Calculated properties

Calculations on ZrFeTlF$_7$ (Cmcm, no. 63) with PBE+U yield an enthalpy of formation of -3.28 eV per atom.
Calculations on a sheet of MoSe2 with DFT (PBE) yield a conduction band minimum below the vacuum level of 3.85 eV.
With r2SCAN meta-GGA, we obtain for CoSb2 (Pnnm) a density of states N(E) averaged over approximately E$_F$ ± 0.2 eV of 0.294 states/eV per atom.
Calculations on Sc$_4$GeAlC$_2$ (P$\bar{6}$m2, no. 187) (-3% uniaxial strain along [0001]) with DFT-LDA yield a density of states N(E) averaged over approximately E$_F$ ± 0.2 eV of 0.486 states/eV per atom.